At the PBEsol on HSE06 geometries level, B on Ga's site next to Sc on Ga's site in wurtzite GaN (space group P63mc) (charge +1, spin 1/2, about Cs symmetry) shows a sum of B atomic spin populations of 0.00 electrons, a sum of Ga atomic spin populations of 0.00 electrons, a sum of N atomic spin populations of 1.00 electrons and a sum of Sc atomic spin populations of 0.00 electrons.

According to PBEsol on HSE06 geometries, rhenium at the silicon position (ReSi) in beta-trisilicon tetranitride (charge 0, spin 1/2, about Cs symmetry, nucleus: N with 2 Si at 1.69 to 1.71 Å and 1 Re at 1.92 Å, 1.92 Å from the atom with the most spin, mean of 2 alike) has an a_iso(¹⁴N) of -0.66 MHz, a ¹⁴N dipolar HFCC A_dip (A∥ = A_iso + 2A_dip) of 5.18 MHz, a quadrupolar coupling constant C_Q for nitrogen-14 of -1.20 MHz and a local spin population from Voronoi analysis of 0.108 electrons.

According to HSE06-D3(BJ)//r2SCAN+rVV10, the etch step (*O)SiCl3 + HF(g) → *OH + SiCl3F(g) (HF breaking the last Si-O back bond; once the site has reacted with 2 HCl) on α-cristobalite SiO2(101) surface with 4.9 single silanols/nm² (1.63 nm² cell) (remark: not checked against measurements) has a pre-reaction adsorption energy (negative = favorable) of -0.59 eV, a ΔE (separated reactants → separated products) of 0.12 eV, a ΔE (separated reactants → adsorbed products) of -0.21 eV and an E_des of the gaseous product of 0.34 eV.

According to PBEsol at r2SCAN's lattice, the carbon–gallium complex (CSi–GaSi) in 4H-carborundum (4H polytype, charge -1, Cs symmetry, local vibrational mode: the 2nd highest of 4, mostly of atoms other than the defect's C, in a phonon gap) (remark: its lab check passed, but had no case like this) has a harmonic frequency ω of 684 cm^-1.

According to HSE06, Mo substituting for Al near the a-Al2O3/a-InGa3Zn2O8 interface (0.0 Å into the amorphous InGa3Zn2O8 from interface 1, at a site bonded to 5 O) (remark: one site in one model) has a total spin magnetization in charge state +2 of 1 Bohr magnetons, a distance from the Mo atom to its nearest bonded neighbor, O, in the +2 charge state of 1.800 Å, an intrinsic atomic orbital charge, Mo atom, q = +2 of 1.81 e and a maximum Hirshfeld spin moment on a single atom (Mo), charge state +2 of 0.79 Bohr magnetons.

According to r2SCAN, a Zn atom (bonded to 5 O; 2.29 Å from the defect) at an O vacancy with one H 3.7 Å away (charge -1; as H on metal; the missing O was bonded to 1 Ga and 3 Zn; the metals nearest to the vacant site are Ga at 1.3 Å, Ga at 1.7 Å, Zn at 2.3 Å, Zn at 3.3 Å and Zn at 3.4 Å) in amorphous In-Ga-Zn oxide (In:Ga:Zn = 1:3:6) (remark: such values missed their lab check; a learned potential made the glass; metals trap two of the electrons, and in HSE06 such forms are almost never as stable as charge +1) has a C_Q(⁶⁷Zn) of 18.3 MHz and a η_Q of 0.47.

According to HSE06 on r2SCAN+rVV10 geometries, an antipolar Pbca Hf0.5Zr0.5O2 (100) slab in vacuum (6 cation layers) (indexed on a 10.0 × 5.2 × 5.1 Å cell, Hf and Zr in alternate planes, with 2 HCl taken up on each face per 27 Å² cell) (remark: this method missed its lab check; sensitive to the arrangement of H; the k-mesh can miss a band edge) has a bulk-referenced ionization potential (average of the two surfaces) of 9.65 eV.

According to DD-PBE0 on HSE06 geometries, the titanium–vacancy complex (TiGa–VGa) in beta-gallium sesquioxide (charge +1, spin 1/2, on the Ga site with 4 O at a mean 1.84 Å and the Ga site with 4 O at a mean 1.84 Å, about C2 symmetry, nucleus: Ga with 6 O at 1.92 to 2.10 Å, 1.99 Å from the atom with the most spin, mean of 4 alike) (remark: the ground state is unsure; may be spin-contaminated; the isotropic part lacks core polarization) has an A_iso(⁶⁹Ga) of -80.9 MHz and a ⁶⁹Ga anisotropic hyperfine parameter b (A∥ = a + 2b) of -0.75 MHz.